Computed values

| Crystal | Case | Functional | Remark | Result |
|---|---|---|---|---|
| reaction Ir(acac)3* → Ir(acac)2* + acac* on Ir(211) predosed with 1.1 acac per nm² | 1.82 nm² cell, acac: acetylacetonate | harmonic transition-state theory on r²SCAN+rVV10//rev-vdW-DF2 | the same calculation in rev-vdW-DF2 missed its lab check on clean surfaces' barriers; any barrier to entering the layer is left out; DFT didn't follow the whole path; may be too fast, as any rise to the separated fragments isn't counted | log10 γ (reaction probability per gas-phase collision with the surface, no blocking by the layer, 300 °C) 0.0 |
| the reaction SiH(CH3)3* → Si(CH3)3* + H* on Mo(110) precovered with 5.3 Br per nm² | 1.12 nm² cell | harmonic transition-state theory on r²SCAN+rVV10//rev-vdW-DF2 | the same calculation in rev-vdW-DF2 missed its lab check on clean surfaces' barriers; the layer rearranges into a higher form than its reference, and a lower one may exist; any barrier to entering the layer is left out; may be too fast, as any rise to the separated fragments isn't counted | log10 γ (reaction probability per gas-phase collision with the surface, no blocking by the layer, 300 °C) -1.1 |
| reaction N2H4* → 2 NH2* on Ru(0001) precovered with 1.3 hfac per nm² | 1.59 nm² cell, hfac: hexafluoroacetylacetonate | harmonic transition-state theory on r²SCAN+rVV10//rev-vdW-DF2 | the same calculation in rev-vdW-DF2 missed its lab check on clean surfaces' barriers; any barrier to entering the layer is left out | log10 γ (reaction probability per gas-phase collision with the surface, no blocking by the layer, 300 °C) 0.0 |
| reaction Ru(dmbd)(CO)3* → Ru(CH3C(CH2)C(CH2)CH2)(CO)3* + H* on Al-terminated RuAl(100) precovered with 4.3 C2H5 per nm² | 1.61 nm² cell, dmbd: 2,3-dimethylbutadiene | harmonic transition-state theory on RPBE//rev-vdW-DF2 | may be too fast, as any rise to the separated fragments isn't counted | log10 γ (reaction probability per gas-phase collision with the surface, no blocking by the layer, 300 °C) -42.9 |
| surface reaction Si3H8* → SiH3SiH2SiH2* + H* on silicon-terminated tetragonal WSi2(112) precovered with 9.6 CO/nm² | 1.24 nm² of surface per periodic cell | harmonic transition-state theory on optB88-vdW//rev-vdW-DF2 | the same calculation in rev-vdW-DF2 missed its lab check on clean surfaces' barriers; the layer has a lower arrangement that the search missed; the surface itself rearranges; counts from the reactant's rearranged layer; the top may be too high, as its layer is in a higher form than the reactant's; the search may have missed a lower arrangement of the layer; may include a further rebuilding of the surface; the layer is metastable; only an estimate, as no saddle converged | log10 γ (reaction probability per gas-phase collision with the surface, no blocking by the layer, 300 °C) -12.5 |
| SiH3N(CH3)2* → SiH2N(CH3)2* + H* on Si-terminated IrSi(011) (b < a < c) with 7.6 Cl nm⁻² preadsorbed | 1.57 nm² of surface per periodic cell | harmonic transition-state theory on rev-vdW-DF2 | this method missed its lab check on clean surfaces' barriers; the layer rearranges into a higher form than its reference, and a lower one may exist; any barrier to entering the layer is left out; may be too fast, as any rise to the separated fragments isn't counted | log10 γ (reaction probability per gas-phase collision with the surface, no blocking by the layer, 300 °C) -7.1 |
| reaction Al(N(CH3)2)3* → Al(N(CH3)2)2* + N(CH3)2* on Al-terminated θ-CuAl2(001) precovered with 8.2 Cl per nm² | 1.83 nm² of surface per periodic cell | harmonic transition-state theory on RPBE//rev-vdW-DF2 | the surface itself rearranges; the layer rearranges into a higher form than its reference, and a lower one may exist; getting through the layer probably has a higher barrier; only an estimate, as no saddle converged; may be too fast, as any rise to the separated fragments isn't counted | log10 γ (reaction probability per gas-phase collision with the surface, no blocking by the layer, 300 °C) -40.8 |
| the reaction Rh(acac)(CO)2* → Rh(acac)(CO)* + CO* on Rh(211) precovered with 5.6 Al per nm² | 1.78 nm² cell, acac: acetylacetonate | harmonic transition-state theory on optB88-vdW//rev-vdW-DF2 | the same calculation in rev-vdW-DF2 missed its lab check on clean surfaces' barriers; may be too fast, as any rise to the separated fragments isn't counted | log10 of the reaction probability per incident gas molecule at 300 °C 0.0 |
| the reaction SiH3N(CH3)2* → N(CH3)2* + SiH3* on Si-terminated MnP-type RhSi(011) (axes b < a < c) precovered with 3.8 CH2CHCH2 per nm² | 1.58 nm² cell | harmonic transition-state theory on optB88-vdW//rev-vdW-DF2 | the same calculation in rev-vdW-DF2 missed its lab check on clean surfaces' barriers; the layer has a lower arrangement that the search missed; the layer rearranges into a higher form than its reference, and a lower one may exist; any barrier to entering the layer is left out; only an estimate, as no saddle converged; may be too fast, as any rise to the separated fragments isn't counted | log10 γ (reaction probability per gas-phase collision with the surface, no blocking by the layer, 300 °C) -1.6 |
| reaction Ti(CH3)Cl3* → TiCl3* + CH3* on Si-terminated C54-TiSi2(111) precovered with 8.8 CH3 per nm² | 1.36 nm² of surface per periodic cell | harmonic transition-state theory on r²SCAN+rVV10//rev-vdW-DF2 | the same calculation in rev-vdW-DF2 missed its lab check on clean surfaces' barriers; the surface itself rearranges; the layer rearranges into a higher form than its reference, and a lower one may exist; may include a further rebuilding of the surface; only an estimate, as no saddle converged; may be too fast, as any rise to the separated fragments isn't counted | log10 γ (reaction probability per gas-phase collision with the surface, no blocking by the layer, 300 °C) -20.3 |
| SiCl4* dissociating to SiCl3* + Cl* on Co/Si-terminated CoSi(100) at 0.6 iPr-dad/nm² | 1.56 nm² cell, iPr-dad: 1,4-diisopropyl-1,4-diazabutadiene | harmonic transition-state theory on rev-vdW-DF2 | this method missed its lab check on clean surfaces' barriers; any barrier to entering the layer is left out; DFT didn't follow the whole path; may be too fast, as any rise to the separated fragments isn't counted | log10 γ (reaction probability per gas-phase collision with the surface, no blocking by the layer, 300 °C) -0.4 |
| surface reaction MoO2Br2* → MoO2Br* + Br* on silicon-terminated tetragonal MoSi2(112) precovered with 6.5 CH3/nm² | 1.24 nm² of surface per periodic cell | harmonic transition-state theory on optB88-vdW//rev-vdW-DF2 | the same calculation in rev-vdW-DF2 missed its lab check on clean surfaces' barriers; the layer has a lower arrangement that the search missed; the saddle has no imaginary mode on a rigid slab; the surface itself rearranges; the layer rearranges into a higher form than its reference, and a lower one may exist; may include a further rebuilding of the surface; may be too fast, as any rise to the separated fragments isn't counted | log10 γ (reaction probability per gas-phase collision with the surface, no blocking by the layer, 300 °C) 0.0 |
| the reaction SiH4* → SiH3* + H* on Ni/Si-terminated NiSi(111) precovered with 1.9 dmap per nm² | 1.54 nm² cell, dmap: 1-dimethylamino-2-propoxide | harmonic transition-state theory on RPBE//rev-vdW-DF2 | the layer has a lower arrangement that the search missed | log10 γ (reaction probability per gas-phase collision with the surface, no blocking by the layer, 300 °C) -10.4 |
| splitting of surface-bound Si2H6 into adsorbed SiH3SiH2 and one hydrogen adatom on the silicon-terminated (10-12) face of TaSi2 precovered with 7.9 bromine atoms per square nanometer | 1.53 nm² of surface per periodic cell | harmonic transition-state theory on RPBE//rev-vdW-DF2 | the layer has a lower arrangement that the search missed; the saddle has no imaginary mode on a rigid slab; the surface itself rearranges; the layer rearranges into a higher form than its reference, and a lower one may exist; may include a further rebuilding of the surface; DFT didn't follow the whole path | log10 γ (reaction probability per gas-phase collision with the surface, no blocking by the layer, 300 °C) -23.6 |
| the reaction AlCl3* → AlCl2* + Cl* on Al-terminated Al3Ta(110) precovered with 5.7 I per nm² | 1.4 nm² cell | harmonic transition-state theory on r²SCAN+rVV10//rev-vdW-DF2 | the same calculation in rev-vdW-DF2 missed its lab check on clean surfaces' barriers; any barrier to entering the layer is left out; may be too fast, as any rise to the separated fragments isn't counted | log10 γ (reaction probability per gas-phase collision with the surface, no blocking by the layer, 300 °C) -0.2 |